DFT results

* interstitial In near the interface of amorphous Al2O3 on amorphous InGaZn4O7, 4.6 Å into the amorphous Al2O3 from interface 1, bonded to 5 O at charge +3, bonded to 1 Al + 3 O at charge +1: HISS (remark: one site in one model; includes a wider rearrangement of the stack; not converged with the cell's size; the same calculation in HSE06 missed its lab check) disproportionation energy U_eff for 2 D^q → D^(q+1) + D^(q−1), q = +2 -1.63 eV
* Ta_Hf defect near the interface between amorphous HfO2 and the amorphous SiO2 beneath it, interface 2, depth 0.1 Å into a-HfO2, 7 oxygen neighbors: HSE06 (remark: one site in one model; includes a wider rearrangement of the stack; not converged with the cell's size; this method missed its lab check) disproportionation energy U_eff for 2 D^q → D^(q+1) + D^(q−1), q = -1 0.91 eV, disproportionation energy U_eff for 2 D^q → D^(q+1) + D^(q−1), q = -2 -0.25 eV, disproportionation energy U_eff for 2 D^q → D^(q+1) + D^(q−1), q = -3 0.88 eV